Simulation summary

crystal	symmetry	theory	atomic volume [Å³/atom]
Cs₂KAsI₆	Fm-3m	GGA-PBEsol	45.5
C₃Si₅	Pm	GGA-PBEsol	12.5